Relaxed structures from a DFT study of the reaction SiH4* → SiH3* + H* on Si-terminated MnP-type RhSi(011) (axes b < a < c) precovered with 4.4 CH2CHCH2 per nm²

They can include metastable forms and reference structures, such as a clean host or a free molecule. Learned potentials proposed many of the starting structures, and made any amorphous part.

A slab (C21H35Rh48Si48), relaxed in rev-vdW-DF2 with the first 48 atoms held:
152
Lattice="13.2151 0 0 -5.5688 11.9845 0 0 0 25" pbc="T T F"
Si 12.645 1.027 6
Si 5.431 1.414 6
Si 7.949 4.023 6
Si 0.735 4.41 6
Si 3.253 7.019 6
Si 9.255 7.406 6
Si -1.443 10.016 6
Si 4.559 10.403 6
Rh 10.353 0.718 6.726
Rh 1.421 2.201 6.726
Rh 5.657 3.714 6.726
Rh 9.94 5.197 6.726
Rh 0.961 6.71 6.726
Rh 5.244 8.194 6.726
Rh -3.735 9.707 6.726
Rh 0.548 11.19 6.726
Rh 3.475 0.243 6.992
Rh 7.711 1.756 6.992
Rh -1.221 3.239 6.992
Rh 3.015 4.752 6.992
Rh 7.298 6.235 6.992
Rh -1.681 7.748 6.992
Rh 2.602 9.231 6.992
Rh 6.838 10.744 6.992
Si 3.701 2.543 7.718
Si 9.702 2.93 7.718
Si -0.995 5.539 7.718
Si 5.006 5.926 7.718
Si 7.524 8.535 7.718
Si 0.31 8.922 7.718
Si 2.828 11.531 7.718
Si -4.386 11.918 7.718
Si 0.161 2.173 8.795
Si 6.162 2.559 8.795
Si 8.68 5.169 8.795
Si 1.466 5.556 8.795
Si 3.984 8.165 8.795
Si -3.23 8.552 8.795
Si -0.712 11.161 8.795
Si 5.289 11.548 8.795
Rh 6.848 0.35 9.521
Rh 11.084 1.863 9.521
Rh 2.152 3.346 9.521
Rh 6.388 4.859 9.521
Rh -2.544 6.343 9.521
Rh 1.692 7.856 9.521
Rh 5.975 9.339 9.521
Rh -3.004 10.852 9.521
Rh 4.249 1.412 9.741
Rh -0.445 4.416 9.744
Rh 3.742 5.938 9.698
Rh -0.958 8.916 9.721
Rh 3.366 10.385 9.71
Rh 7.562 11.927 9.705
Rh 8.452 2.954 9.758
Rh 8.045 7.376 9.751
Si 4.408 3.732 10.443
Si 9.11 0.725 10.483
Si 1.928 1.089 10.472
Si 10.486 4.073 10.494
Si -0.26 6.703 10.549
Si 5.765 7.069 10.5
Si 8.234 9.716 10.46
Si 1.085 10.058 10.452
Si 9.489 6.393 11.648
Si 5.652 0.368 11.699
Si 11.614 0.827 11.706
Si 0.927 3.418 11.721
Si 6.905 3.768 11.687
Si 2.228 6.796 11.683
Si 4.767 9.406 11.691
Si -2.483 9.767 11.721
Rh 3.004 4.542 12.139
Rh 3.284 0.135 12.15
Rh 7.697 1.544 12.218
Rh -1.412 3.18 12.229
Rh -1.688 7.557 12.244
Rh 2.43 9.157 12.193
Rh 6.836 10.592 12.164
Rh 0.671 1.136 12.44
Rh 4.964 2.513 12.413
Rh 7.178 6.103 12.391
Rh 4.508 7.112 12.425
Rh 8.778 8.572 12.402
Rh -0.223 10.097 12.364
Rh 4.101 11.572 12.423
Rh 9.119 4.098 12.482
Rh 0.32 5.57 12.625
Si 2.695 2.281 13.226
Si 5.138 4.904 13.229
Si 9.929 1.896 13.303
Si -1.989 5.324 13.258
Si 0.521 8.011 13.266
Si 6.459 8.391 13.255
Si -4.196 10.905 13.275
Si 1.803 11.282 13.298
C 8.024 6.096 14.439
C 8.949 4.976 14.524
H 2.347 5.923 14.541
H 8.521 7.059 14.627
C 4.833 2.777 14.69
H 5.583 1.986 14.813
H 0.901 3.934 14.821
C 1.285 6.06 14.774
H 12.274 0.585 14.857
H 8.5 4.035 14.881
C 0.486 4.938 14.904
C 3.419 2.398 15.023
C 5.287 4.157 15.008
C 10.358 5.255 14.971
H 7.11 5.998 15.034
H 0.178 11.764 15.043
C 0.845 7.456 15.082
H 3.913 8.621 15.065
C 6.106 8.725 15.132
C 1.179 11.303 15.141
C 10.349 1.596 15.169
H 6.114 9.828 15.2
H -1.843 10.213 15.241
C -3.958 10.828 15.194
H 6.335 4.179 15.338
H 9.799 0.676 15.424
C 11.799 1.389 15.437
H -0.462 5.015 15.433
H 1.021 10.247 15.415
H 3.361 1.398 15.483
H 10.772 4.394 15.518
H -3.772 11.874 15.493
H -2.76 6.17 15.577
H 1.618 8.047 15.593
C 4.787 8.189 15.571
C -2.838 9.947 15.623
H 2.914 3.138 15.663
H 4.655 4.687 15.736
H -0.094 7.48 15.658
H 8.306 10.513 15.652
H 9.936 2.405 15.798
H 6.93 8.343 15.757
H 7.586 1.107 16.107
C 7.551 0.012 16.178
C -0.671 2.064 16.322
C -2.96 8.867 16.404
H 0.385 1.831 16.47
C 4.6 7.247 16.505
H -2.093 8.265 16.683
H 3.601 6.895 16.772
H -3.927 8.563 16.816
H -1.092 2.861 16.942
H 5.44 6.804 17.048
C 2.665 11.389 17.157
H 2.664 10.301 17.261
H 3.255 11.954 17.879
